r²SCAN gives Sc3Mg2In (space group P4/mmm) an electrons per atom (filled shells, Sc 3d) of 2.0, a band centre from the Fermi level (filled shells, Sc 3d) of -1.07 eV, an electrons per atom (filled shells, In 5s) of 1.3, a band centre from the Fermi level (filled shells, In 5s) of -5.82 eV, an electrons per atom (filled shells, In 5p) of 2.7 and a band centre from the Fermi level (filled shells, In 5p) of -2.27 eV.

r²SCAN gives Co₂₁Ga₂B₆ (space group Fm3̄m, cubic) an electrons per atom (filled shells, Co 3d) of 7.8, a band centre from the Fermi level (filled shells, Co 3d) of -2.48 eV, an electrons per atom (filled shells, Ga 4s) of 1.2, a band centre from the Fermi level (filled shells, Ga 4s) of -7.56 eV, an electrons per atom (filled shells, Ga 4p) of 2.6 and a band centre from the Fermi level (filled shells, Ga 4p) of -4.01 eV.

r2SCAN+rVV10 predicts that C10H13Br2N (space group Fdd2) has an electrons per atom (filled shells, Br 4p) of 5.1 and a band centre from the valence band top (filled shells, Br 4p) of -2.84 eV.

r2SCAN+rVV10 gives Cs6VAs4 (space group P63mc) an electrons per atom (filled shells, As 4p) of 4.3 and a band centre from the Fermi level (filled shells, As 4p) of -1.20 eV.

r2SCAN+U gives Li₂CrSnF₆ (space group P1, triclinic) an electrons per atom (filled shells, Cr 3d) of 4.3, a band centre from the valence band top (filled shells, Cr 3d) of -1.25 eV, an electrons per atom (filled shells, Sn 5s) of 1.7, a band centre from the valence band top (filled shells, Sn 5s) of -4.53 eV, an electrons per atom (filled shells, Sn 5p) of 0.8 and a band centre from the valence band top (filled shells, Sn 5p) of -5.02 eV.

r2SCAN+rVV10 predicts that CsBiCuCl₅ (space group C2/c, monoclinic) has an electrons per atom (filled shells, Cs 5p) of 6.0, a band centre from the valence band top (filled shells, Cs 5p) of -7.95 eV, an electrons per atom (filled shells, Bi 6s) of 2.0, a band centre from the valence band top (filled shells, Bi 6s) of -10.70 eV, an electrons per atom (filled shells, Bi 6p) of 1.8 and an electrons per atom (filled shells, Cu 3d) of 9.8.

r²SCAN gives dolerophanite (copper oxysulfate) an electrons per atom (filled shells, Cu 3d) of 9.2, a band centre from the valence band top (filled shells, Cu 3d) of -2.08 eV, an electrons per atom (filled shells, S 3p) of 1.2, a band centre from the valence band top (filled shells, S 3p) of -7.55 eV, an electrons per atom (filled shells, O 2p) of 5.0 and a band centre from the valence band top (filled shells, O 2p) of -4.24 eV.

r2SCAN+U predicts that MgSnVF₆ (space group P3̄1c, trigonal) has an electrons per atom (filled shells, F 2p) of 5.7 and a band centre from the valence band top (filled shells, F 2p) of -6.36 eV.

r2SCAN+U+rVV10 predicts that Na3MnBr6 (space group C2/c) has an electrons per atom (filled shells, Mn 3d) of 5.1, a band centre from the valence band top (filled shells, Mn 3d) of -3.93 eV, an electrons per atom (filled shells, Br 4p) of 5.6 and a band centre from the valence band top (filled shells, Br 4p) of -1.72 eV.

r²SCAN predicts that La₇Rh₁₇P₁₂ (space group C2/m, monoclinic) has an electrons per atom (filled shells, P 3p) of 3.5 and a band centre from the Fermi level (filled shells, P 3p) of -4.61 eV.

r2SCAN+rVV10 gives CsCdBi (space group P4/nmm, tetragonal) an electrons per atom (filled shells, Cs 5p) of 6.0, a band centre from the Fermi level (filled shells, Cs 5p) of -9.83 eV, an electrons per atom (filled shells, Cd 4d) of 10, a band centre from the Fermi level (filled shells, Cd 4d) of -8.91 eV, an electrons per atom (filled shells, Bi 6s) of 1.9 and a band centre from the Fermi level (filled shells, Bi 6s) of -10.55 eV.

r2SCAN+rVV10 gives C₁₂H₁₄HgN₆S₂ (space group P1̄, triclinic) an electrons per atom (filled shells, H 1s) of 0.6, a band centre from the valence band top (filled shells, H 1s) of -5.69 eV, an electrons per atom (filled shells, S 3p) of 4.3 and a band centre from the valence band top (filled shells, S 3p) of -3.18 eV.

r²SCAN gives ThAl₄C₄ (space group I4/m, tetragonal) an electrons per atom (filled shells, Th 6d) of 2.1, an electrons per atom (filled shells, Th 5f) of 0.8, a band centre from the valence band top (filled shells, Th 5f) of -1.98 eV, an electrons per atom (filled shells, Al 3p) of 1.5, an electrons per atom (filled shells, C 2p) of 3.7 and a band centre from the valence band top (filled shells, C 2p) of -2.67 eV.

r²SCAN gives TiPd₂Pt₅ (space group Pbam, orthorhombic) an electrons per atom (filled shells, Ti 3d) of 2.7, a band centre from the Fermi level (filled shells, Ti 3d) of -2.93 eV, an electrons per atom (filled shells, Pd 4d) of 9.2, a band centre from the Fermi level (filled shells, Pd 4d) of -3.13 eV, an electrons per atom (filled shells, Pt 5d) of 9.0 and a band centre from the Fermi level (filled shells, Pt 5d) of -3.35 eV.

r²SCAN gives YScZn (space group Pnma, orthorhombic) an electrons per atom (filled shells, Y 4d) of 2.6, a band centre from the Fermi level (filled shells, Y 4d) of -1.45 eV, an electrons per atom (filled shells, Sc 3d) of 1.9, a band centre from the Fermi level (filled shells, Sc 3d) of -1.07 eV, an electrons per atom (filled shells, Zn 3d) of 9.9 and a band centre from the Fermi level (filled shells, Zn 3d) of -7.12 eV.

r2SCAN+rVV10 predicts that C₃H₇O₅P (space group P2₁/c, monoclinic) has an electrons per atom (filled shells, C 2p) of 2.8, a band centre from the valence band top (filled shells, C 2p) of -4.06 eV, an electrons per atom (filled shells, H 1s) of 0.6, a band centre from the valence band top (filled shells, H 1s) of -5.20 eV, an electrons per atom (filled shells, P 3p) of 1.4 and a band centre from the valence band top (filled shells, P 3p) of -5.42 eV.

r²SCAN predicts that Sr₂Pd₃GeSb₄ (space group P4̄m2, tetragonal) has an electrons per atom (filled shells, Pd 4d) of 9.4, a band centre from the Fermi level (filled shells, Pd 4d) of -3.33 eV, an electrons per atom (filled shells, Ge 4s) of 1.7, a band centre from the Fermi level (filled shells, Ge 4s) of -8.34 eV, an electrons per atom (filled shells, Ge 4p) of 2.7 and an electrons per atom (filled shells, Sb 5s) of 1.7.

r2SCAN+rVV10 predicts that C₅H₆NO₃P (space group Pna2₁, orthorhombic) has an electrons per atom (filled shells, O 2p) of 5.0, a band centre from the valence band top (filled shells, O 2p) of -2.23 eV, an electrons per atom (filled shells, N 2p) of 3.5 and a band centre from the valence band top (filled shells, N 2p) of -5.99 eV.

r2SCAN+U gives KCa₂PuO₆ (space group R3, rhombohedral) an electrons per atom (filled shells, O 2p) of 4.8 and a band centre from the valence band top (filled shells, O 2p) of -1.62 eV.

r²SCAN predicts that Tl₂Pb₇ (space group P3̄1m, trigonal) has an electrons per atom (filled shells, Pb 6p) of 2.1 and a band centre from the Fermi level (filled shells, Pb 6p) of -2.68 eV.

r²SCAN predicts that alpha-samarium metaborate has an electrons per atom (filled shells, Sm 5d) of 1.1, a band centre from the valence band top (filled shells, Sm 5d) of -3.13 eV, an electrons per atom (filled shells, B 2p) of 1.1, a band centre from the valence band top (filled shells, B 2p) of -5.43 eV, an electrons per atom (filled shells, O 2p) of 4.9 and a band centre from the valence band top (filled shells, O 2p) of -3.18 eV.

r²SCAN gives Zr₄CuSnC₂ (space group P6̄m2, hexagonal) an electrons per atom (filled shells, Zr 4d) of 3.0, a band centre from the Fermi level (filled shells, Zr 4d) of -2.63 eV, an electrons per atom (filled shells, Cu 3d) of 9.7, a band centre from the Fermi level (filled shells, Cu 3d) of -3.33 eV, an electrons per atom (filled shells, Sn 5s) of 1.4 and a band centre from the Fermi level (filled shells, Sn 5s) of -7.57 eV.

r²SCAN gives BaPb₃Br₄F₄ (space group P4mm, tetragonal) an electrons per atom (filled shells, Ba 5p) of 6.0, a band centre from the valence band top (filled shells, Ba 5p) of -10.62 eV, an electrons per atom (filled shells, Pb 6s) of 1.9, a band centre from the valence band top (filled shells, Pb 6s) of -5.81 eV, an electrons per atom (filled shells, Pb 6p) of 0.9 and a band centre from the valence band top (filled shells, Pb 6p) of -2.91 eV.

r2SCAN+rVV10 gives HgAsP (space group Cm, monoclinic) an electrons per atom (filled shells, P 3p) of 3.6 and a band centre from the Fermi level (filled shells, P 3p) of -3.87 eV.

r2SCAN+rVV10 predicts that baylissite (K₂Mg(CO₃)₂·4H₂O) has an electrons per atom (filled shells, O 2p) of 5.0 and a band centre from the valence band top (filled shells, O 2p) of -3.27 eV.

r²SCAN predicts that Ba₄LaSn₃O₁₂ (space group Im3̄m, cubic) has an electrons per atom (filled shells, Ba 5p) of 5.9, a band centre from the Fermi level (filled shells, Ba 5p) of -10.76 eV, an electrons per atom (filled shells, La 5d) of 1.4, a band centre from the Fermi level (filled shells, La 5d) of -2.47 eV, an electrons per atom (filled shells, La 4f) of 0.3 and a band centre from the Fermi level (filled shells, La 4f) of -1.39 eV.

r²SCAN predicts that TiIrGe (space group P-62c) has an electrons per atom (filled shells, Ge 4p) of 3.0 and a band centre from the Fermi level (filled shells, Ge 4p) of -4.14 eV.

r2SCAN+U predicts that Fe₂PaTiO₆ (space group P1, triclinic) has an electrons per atom (filled shells, Ti 3d) of 2.1, a band centre from the valence band top (filled shells, Ti 3d) of -3.14 eV, an electrons per atom (filled shells, O 2p) of 4.9 and a band centre from the valence band top (filled shells, O 2p) of -4.80 eV.

r2SCAN+rVV10 gives Cs₂TlIrBr₆ (space group Fm3̄m, cubic) an electrons per atom (filled shells, Cs 5p) of 6.0, a band centre from the valence band top (filled shells, Cs 5p) of -7.56 eV, an electrons per atom (filled shells, Tl 6s) of 1.9, a band centre from the valence band top (filled shells, Tl 6s) of -4.20 eV, an electrons per atom (filled shells, Tl 6p) of 1.0 and an electrons per atom (filled shells, Ir 5d) of 7.6.

r2SCAN+rVV10 gives KOsONCl₅ (space group P2₁/m, monoclinic) an electrons per atom (filled shells, K 3p) of 6.0, a band centre from the valence band top (filled shells, K 3p) of -11.83 eV, an electrons per atom (filled shells, Os 5d) of 5.7, a band centre from the valence band top (filled shells, Os 5d) of -3.36 eV, an electrons per atom (filled shells, O 2p) of 3.9 and a band centre from the valence band top (filled shells, O 2p) of -6.68 eV.

r²SCAN gives BaAuGa (space group P6₃/mmc, hexagonal) an electrons per atom (filled shells, Ba 5p) of 6.0, a band centre from the Fermi level (filled shells, Ba 5p) of -13.82 eV, an electrons per atom (filled shells, Au 5d) of 9.7, a band centre from the Fermi level (filled shells, Au 5d) of -4.73 eV, an electrons per atom (filled shells, Ga 4s) of 1.6 and a band centre from the Fermi level (filled shells, Ga 4s) of -6.01 eV.

r²SCAN predicts that Sr2RhSbO6 (space group P21/c) has an electrons per atom (filled shells, Rh 4d) of 7.3, a band centre from the valence band top (filled shells, Rh 4d) of -2.38 eV, an electrons per atom (filled shells, Sb 5s) of 0.7, a band centre from the valence band top (filled shells, Sb 5s) of -9.40 eV, an electrons per atom (filled shells, Sb 5p) of 1.1 and a band centre from the valence band top (filled shells, Sb 5p) of -6.10 eV.